Simulation summary

Task: estimate the r²SCAN+rVV10 result for Hf₀.₅Zr₀.₅O₂:Se in the polar Pca21 orthorhombic phase, 6.25% anion-site substitution (cell and ions relaxed to zero stress, single Hf₁₆Zr₁₆O₆₀Se₄ SQS cell, single-domain state, 1 along the long axis, 3 along P measured from the fluorite phase).
Answer: clamped-ion contribution to the piezoelectric constant e33 0.46 C m⁻², ionic contribution to the piezoelectric coefficient e33 -1.66 C m⁻² and elastic stiffness coefficient C33, clamped-ion contribution 386 GPa

Task: estimate the r²SCAN+rVV10 result for Ba,Ta-codoped polar orthorhombic HfO₂ (Pca2₁) with 3.12% Ba and 6.25% Ta on the cation sites (cell and ions relaxed to zero stress, single Hf₂₉Ta₂BaO₆₄ SQS cell, single-domain state, 1 along the long axis, 3 along P measured from the fluorite phase).
Answer: clamped-ion contribution to the piezoelectric constant e33 0.62 C m⁻², ionic contribution to the piezoelectric coefficient e33 -2.11 C m⁻² and elastic stiffness coefficient C33, clamped-ion contribution 445 GPa

Task: estimate the r²SCAN+rVV10 result for Na and B co-doped wurtzite ZnO (8.33% and 8.33% of cation sites, respectively) (stress-free, Zn₄₀Na₄B₄O₄₈ SQS supercell, one configuration, monodomain).
Answer: clamped-ion contribution to the piezoelectric constant e33 -0.56 C m⁻², ionic contribution to the piezoelectric coefficient e33 2.05 C m⁻² and elastic stiffness coefficient C33, clamped-ion contribution 314 GPa

Task: estimate the r²SCAN+rVV10 result for lutetium-doped wurtzite GaN (33.3% of cation sites) ((0001) growth plane, +2% biaxial strain, one quasi-random Ga₃₂Lu₁₆N₄₈ simulation cell, free of domain walls).
Answer: clamped-ion contribution to the piezoelectric constant e33 -0.67 C m⁻², ionic contribution to the piezoelectric coefficient e33 2.98 C m⁻² and elastic stiffness coefficient C33, clamped-ion contribution 337 GPa

Task: estimate the r²SCAN+rVV10 result for cation–anion codoped Pca2₁ Hf₀.₅Zr₀.₅O₂ (La on 6.25% of cation sites, Cl on 3.12% of anion sites) (cell and ions relaxed to zero stress, single Hf₁₅Zr₁₅La₂O₆₂Cl₂ SQS cell, single-domain state, 1 along the long axis, 3 along P measured from the fluorite phase).
Answer: clamped-ion contribution to the piezoelectric constant e33 0.57 C m⁻², ionic contribution to the piezoelectric coefficient e33 -2.08 C m⁻² and elastic stiffness coefficient C33, clamped-ion contribution 403 GPa

Task: estimate the r²SCAN+rVV10 result for wurtzite ZnS with Mg on 50% of the cation sites (stress-free, one quasi-random Zn24Mg24S48 cell, single domain).
Answer: clamped-ion contribution to the piezoelectric constant e33 -0.54 C m⁻², ionic contribution to the piezoelectric coefficient e33 0.99 C m⁻² and elastic stiffness coefficient C33, clamped-ion contribution 155 GPa

Q: What does r²SCAN+rVV10 give for Zn,W-codoped polar orthorhombic ZrO₂ (Pca2₁) with 6.25% Zn and 6.25% W on the cation sites (cell and ions relaxed to zero stress, single Zr₂₈Zn₂W₂O₆₄ SQS cell, single-domain state, 1 along the long axis, 3 along P measured from the fluorite phase)?
A: The clamped-ion contribution to the piezoelectric constant e33 is 0.64 C m⁻², the ionic contribution to the piezoelectric coefficient e33 is -2.45 C m⁻² and the elastic stiffness coefficient C33, clamped-ion contribution is 426 GPa.

Task: estimate the r²SCAN+rVV10 result for Pca2₁ Hf₀.₅Zr₀.₅O₂:N (3.12% anion-site substitution, 1.56% of O sites vacant for charge compensation) ((001) layer strained biaxially by -2%, random alloy modelled by a single Hf₁₆Zr₁₆O₆₁N₂ SQS, no domain walls, long axis as 1 and polarization direction as 3, fluorite taken as the nonpolar reference) (remark: functionals disagree widely).
Answer: clamped-ion contribution to the piezoelectric constant e33 0.65 C m⁻² and ionic contribution to the piezoelectric coefficient e33 -1.22 C m⁻²